Computed values

r2SCAN predicts that Ca₂C₂H (C2/c, monoclinic) has an interband ε2 (0.5 eV) of 16, an interband ε2 (0.75 eV) of 8.0, an interband ε2 (1 eV) of 9.4, an interband ε2 (1.25 eV) of 5.3, an interband ε2 (1.5 eV) of 3.1 and an interband ε2 (2 eV) of 2.2.
r2SCAN predicts that AgPdPt₂O₆ (Cmmm, orthorhombic) has an interband ε2 (3 eV) of 8.3 and an interband ε2 (5 eV) of 4.7.
r2SCAN predicts that La2AgAu4Zn3 (P-4m2) has an interband ε2 (3 eV) of 7.5 and an interband ε2 (5 eV) of 6.8.
r2SCAN+rVV10 predicts that Y₄Bi₂SbSe (P2/m, monoclinic) has an interband ε2 (0.5 eV) of 1.6, an interband ε2 (0.75 eV) of 0.89, an interband ε2 (1 eV) of 2.8, an interband ε2 (1.25 eV) of 5.9, an interband ε2 (1.5 eV) of 6.8 and an interband ε2 (2 eV) of 9.8.
r2SCAN predicts that BaPd₂SnP (P4/nmm, tetragonal) has an interband ε2 (0.5 eV) of 36, an interband ε2 (0.75 eV) of 36, an interband ε2 (1 eV) of 25, an interband ε2 (1.25 eV) of 19, an interband ε2 (1.5 eV) of 15 and an interband ε2 (2 eV) of 9.8.
r2SCAN gives HfPdAl₂ (Cmcm, orthorhombic) an interband ε2 (3 eV) of 12 and an interband ε2 (5 eV) of 10.
r2SCAN predicts that LaRhIrSi₂ (I-4m2, tetragonal) has an interband ε2 (0.5 eV) of 27, an interband ε2 (0.75 eV) of 32, an interband ε2 (1 eV) of 27, an interband ε2 (1.25 eV) of 19, an interband ε2 (1.5 eV) of 16 and an interband ε2 (2 eV) of 15.
r2SCAN gives LaIr3Ga4 (P4/mmm) an interband ε2 (3 eV) of 14 and an interband ε2 (5 eV) of 7.1.
r2SCAN+rVV10 gives Ba3Cu2Zn2As4 (P-3m1) an interband ε2 (0.5 eV) of 0.14, an interband ε2 (0.75 eV) of 0.16, an interband ε2 (1 eV) of 0.22, an interband ε2 (1.25 eV) of 2.2, an interband ε2 (1.5 eV) of 3.7 and an interband ε2 (2 eV) of 13.
r2SCAN gives Ag₃Au₄Ga (Immm, orthorhombic) an interband ε2 (0.5 eV) of 73, an interband ε2 (0.75 eV) of 50, an interband ε2 (1 eV) of 32, an interband ε2 (1.25 eV) of 21, an interband ε2 (1.5 eV) of 13 and an interband ε2 (2 eV) of 6.5.
r2SCAN predicts that Sc₃ZrAl₈ (R3m, rhombohedral) has an interband ε2 (0.5 eV) of 40, an interband ε2 (0.75 eV) of 28, an interband ε2 (1 eV) of 28, an interband ε2 (1.25 eV) of 31, an interband ε2 (1.5 eV) of 38 and an interband ε2 (2 eV) of 36.
r2SCAN predicts that TaNb4Se2S2 (C2/m) has an interband ε2 (3 eV) of 14 and an interband ε2 (5 eV) of 8.2.